- Ruddlesden-Popper Ca4O10Ti3: DFT (r2SCAN) formation enthalpy -3.42 eV atom⁻¹; vs measured: formation enthalpy -5664.7 kJ/mol (298 K)
- schafarzikite-type MgO4Sb2, native Mg interstitial: r²SCAN with HSE06 band edges (remark: further charges may be stable) zero-phonon line (ZPL) for hole capture at q = +1 1.95 eV, Franck-Condon shift dFC for capture of a hole by a center of charge +1 0.73 eV, mean phonon energy of the q → q + 1 hole-capture transition with q = +1 42 meV, lower bound on the HR factor for hole capture at charge +1 17.4, classical hole capture barrier (q = +1) 0.51 eV, luminescence peak if a centre of charge +1 captures a hole radiatively 1.22 eV